Simulation summary

HISS run on Si vacancy near the interface of HfO2/SiO2 on Si0.75Ge0.25(001) strained to Si, 1.7 Å into the Si0.75Ge0.25 from interface 1, the upper (001) face of Si0.75Ge0.25 against SiO2, at a site bonded to 1 Ge + 3 Si, Fermi level at the VBM of Si0.75Ge0.25, against Si (remark: one site in one model; a nearby site is lower; a lower state of another sort isn't counted; includes a wider rearrangement of the stack; not converged with the cell's size; not checked against measurements) finished: formation energy of the defect with charge q = -2 = 5.49 eV